Computed values

wurtzite CdTe (space group P6₃mc) by HSE06+D3 => E_form -0.47 eV/atom; vs observed: CdTe (zincblende, F-43m): formation enthalpy -22.1 kcal/mol
cubic Zr₃N₄, H interstitial (Hᵢ) by a hydrogen-like model (on r2SCAN's band mass) (remark: a hydrogen-like estimate) => DD-RSH-CAM donor ionization energy 0.00 eV, DD-RSH-CAM depth of the defect's deepest level from the nearer band edge 0.00 eV
Ti₈O₁₃ (space group P-1), ion: Cu, by: interstitial, directions: 1 by r2SCAN (on a learned potential's structures, which DFT didn't relax again where its forces were small, with any size correction from that potential's own relaxations) => interstitial Cu migration barrier along the lowest-energy path 0.677 eV
Zr₅Pb₃Sn (space group P6₃/mcm), (10-10) surface by r²SCAN => non-dissociative H₂ adsorption energy with the r2SCAN functional -0.28 eV
SbSe₂ (space group C2/m), (001) surface by r²SCAN (remark: on (001), next to Se) => r²SCAN barrier height Eb for dissociative chemisorption of gaseous H₂ 1.131 eV, E_ads(dissociated H₂, adjacent fragments, r2SCAN) 0.36 eV, transition-state energy ETS for dissociative adsorption of H₂ (r²SCAN) 1.13 eV
pyrite RuS₂ (space group Pa-3) by HSE06+D3 => computed Eg^dir 2.37 eV, computed Eg^SOC 1.85 eV, ρ 6.44 g/cm3, E_hull (compound itself excluded from the hull) -641 meV atom⁻¹; vs observed: smallest direct gap 1.85 eV, band gap 1.4 eV (laurite, approximate value), density 6.248 g/cm³ (laurite, X-ray density)
ZnInAsTe (space group R3m) by an optimally tuned hybrid with spin-orbit coupling => computed bandgap 0.88 eV
Zn2SnSiP4 (space group I-4), (211) surface by r²SCAN => specific surface energy 0.94 J m-2
Ni₂Te (space group P4/nmm) by r2SCAN+rVV10 => ρ 9.33 g/cm3, E_hull (compound itself excluded from the hull) 94 meV atom⁻¹, cohesive energy (E_coh) 4.15 eV/atom, density of states at the Fermi energy 0.75 per eV per atom
PmAgSb2 (space group P4/nmm) by r2SCAN+rVV10 => mean atomic volume 25.1 A^3/atom
Tc₂FeGe₅ (space group P-4n2) by r²SCAN => E_form -0.07 eV/atom
Pr₄Sb₃Se (space group P2/c) by r²SCAN => mean atomic volume 32.1 A^3/atom
InGa₃N₄ (space group Cm), Pd substituting for In (PdIn) by r2SCAN, against HSE06's band edges => donor ionisation energy (EC − ED) 1.24 eV, acceptor level above the VBM 2.00 eV, trap depth of the deepest defect level, relative to the nearest band edge 0.94 eV
Sc2AlH2 (space group I4/mmm) by r²SCAN => total magnetic moment per atom 0.00 Bohr magnetons per atom
In2SnSe4 (space group Pnma) by r2SCAN+rVV10 => computed bandgap 0.77 eV
GaAl7N8 (space group Cm), (001) surface by r²SCAN => specific surface energy 2.30 J m-2